| Formula | Symmetry | Case | Theory | Remark | Interstitial H–vacancy binding energy without zero-point correction (positive = attractive) [eV] | Vacancy trapping energy of interstitial hydrogen with zero-point correction (positive when trapping is favorable) [eV] |
|---|---|---|---|---|---|---|
| tetragonal Al2Cu | #140 | H bound to the Cu vacancy, H coordinated by 2 Al | r2SCAN | not checked against measurements; a site further from the vacancy may bind it more | -0.01 | -0.02 |
| orthorhombic Si2Zr | #63 | H bound to the Si vacancy, most stable Si vacancy site, H with 2 Zr and 2 Si neighbors | r2SCAN | not checked against measurements | 0.96 | 1.00 |